With r2SCAN on r2SCAN+rVV10 geometries, we obtain for an unsupported 8-cation-layer ZrO2 (100) slab cleaved from the tetragonal P42/nmc phase (orientation given for a 3.6 × 3.6 × 5.2 Å bulk cell, each surface carrying 3 adsorbed HCl per 37 Å²) (remark: not checked against measurements; rough, as the bare film leaves this phase) an adsorption energy per HCl relative to the bare film (negative if favorable) of -1.270 eV.

With LDA on r2SCAN+rVV10 geometries, we obtain for an unsupported 6-cation-layer Hf0.5Zr0.5O2 (001) slab cleaved from the tetragonal P42/nmc phase (4 H2O adsorbed on each side of the slab per 26 Å² cell, Hf and Zr on alternating planes, indexed to a 3.6 × 3.6 × 5.2 Å bulk cell) (remark: the same calculation in r2SCAN+rVV10 missed its lab check; the film left that phase as it relaxed, and what it became depends on the search) an adsorption energy per H2O relative to the bare film (negative if favorable) of -1.476 eV.

With one-shot HSE06 on r2SCAN+rVV10 orbitals and geometries, we obtain for a free-standing (001) slab of polar orthorhombic (Pca21) HfO2 with 6 cation layers (polar axis along c, 1×2 cell, F⁻ adsorption on the positive face and F-for-O substitution on the negative face, 3 of each per 52 Å² cell) (remark: not checked against measurements; includes the effect of the field from its faces' net charge; it may have no barrier to the lower form; rough, as the bare film leaves this phase; only metastable) a per-pair energy of placing charges on the bare film's surfaces by reaction with HF and elimination of H2O (negative means energetically favourable) of -1.953 eV.